Simulation summary

At the r2SCAN meta-GGA level, GaZn2AsN4(110) surface [Pmn2_1, #31] shows a surface energy γ of 1.40 J/m^2.
At the r2SCAN meta-GGA level, Ga5Co4Mn(101) surface [P4/mmm, #123] shows a surface energy γ of 1.93 J/m^2.
Experiment gives ZnTe (F-43m) a surface energy of 0.56 J/m² ((110) face, fracture energy, fracture experiments). According to r2SCAN+rVV10, the (11-23) surface of ZnTe [P63mc] (remark: perhaps lowered by a distortion) has a surface energy γ of 0.54 J/m^2.
According to r2SCAN+rVV10, chalcopyrite magnesium germanium diarsenide(116) surface has a surface energy γ of 0.85 J/m^2.
Experimentally, SiO2 (phase not stated) has a mean surface energy of 0.307 J/m² (silica). At the r2SCAN+rVV10 level, the (110) surface of SiO2 [C2/m] (remark: may be polar) shows a surface energy γ of 1.42 J/m^2.
At the r2SCAN meta-GGA level, the (211) surface of LaPd2O4 [I41/a] shows a surface energy γ of 1.25 J/m^2.
According to r2SCAN+rVV10, the (001) surface of Sr2La2O5 [Cmcm] has a surface energy γ of 0.98 J/m^2.
According to DFT (PBEsol), orthorhombic perovskite strontium zirconium oxide(010) surface [Pnma, #62] has a surface energy γ of 1.17 J/m^2.
According to r2SCAN meta-GGA, SnPdY(30-32) surface [P-62m, #189] has a surface energy γ of 1.16 J/m^2.
At the DFT (PBEsol) level, the (001) surface of Y2Ni2Cu [Immm] (no spin) shows a surface energy γ of 1.37 J/m^2.
According to r2SCAN+rVV10, the (111) surface of GeSi7 [P-43m] (remark: may be polar) has a surface energy γ of 1.75 J/m^2.
At the r2SCAN+rVV10 level, ordered AgAlTe1.5S0.5(001) surface [C2, #5] shows a surface energy γ of 0.48 J/m^2.
According to r2SCAN meta-GGA, the (111) surface of ZrAl2Si [I-4m2] has a surface energy γ of 1.46 J/m^2.
According to r2SCAN meta-GGA, the (110) surface of V2Te2O9 [Fdd2] has a surface energy γ of 0.44 J/m^2.
At the r2SCAN+rVV10 level, Pb2Au3(011) surface [Fdd2, #43] shows a surface energy γ of 0.83 J/m^2.
At the r2SCAN meta-GGA level, AlMn8Zr2Hf(20-1) surface [Cm, #8] shows a surface energy γ of 1.95 J/m^2.
According to r2SCAN meta-GGA, ordered Hf0.5Zr0.5Ru(100) surface [Fm-3m, #225] has a surface energy γ of 2.54 J/m^2.
According to r2SCAN meta-GGA, Y5Te3(011) surface [Pnma, #62] has a surface energy γ of 0.62 J/m^2.
According to r2SCAN meta-GGA, the (311) surface of GdPt4In [F-43m] has a surface energy γ of 1.46 J/m^2.
At the r2SCAN meta-GGA level, the (11-20) surface of Zn2GaO2N [P63mc] shows a surface energy γ of 1.45 J/m^2.
At the r2SCAN meta-GGA level, α-gallia(01-12) surface shows a surface energy γ of 1.54 J/m^2.
According to r2SCAN meta-GGA, Ir3Mo(111) surface [Pm-3m, #221] has a surface energy γ of 2.46 J/m^2.
According to r2SCAN+rVV10, InZnCsSe3(110) surface [Cmcm, #63] has a surface energy γ of 0.38 J/m^2.
According to r2SCAN meta-GGA, PdSrGe3(100) surface [I4mm, #107] has a surface energy γ of 0.76 J/m^2.
At the r2SCAN meta-GGA level, the (031) surface plane of Bi2O2S (bismuth oxysulphide) [Pnnm, #58] shows a surface energy γ of 0.51 J/m^2.
According to r2SCAN meta-GGA, the (001) surface of AgBiS [Pnma] (remark: perhaps lowered by a distortion) has a surface energy γ of 0.27 J/m^2.
According to r2SCAN meta-GGA, the (10-14) surface of TiVC2 [R-3m] has a surface energy γ of 1.52 J/m^2.
According to r2SCAN meta-GGA, NiWP(11-20) surface [P-62m, #189] (ISPIN = 1) has a surface energy γ of 1.89 J/m^2.
According to r2SCAN meta-GGA, BiInNb6(110) surface [Pm-3, #200] has a surface energy γ of 1.93 J/m^2.
At the r2SCAN meta-GGA level, AuPr2P3(112) surface [Pnma, #62] (remark: perhaps lowered by a distortion) shows a surface energy γ of 0.92 J/m^2.
According to RPBE, Sn6In5(011) surface [C2/m, #12] has a surface energy γ of 0.23 J/m^2.
At the r2SCAN meta-GGA level, the (131) surface plane of ZrGe2 (zirconium digermanide) [Cmcm, #63] shows a surface energy γ of 1.27 J/m^2.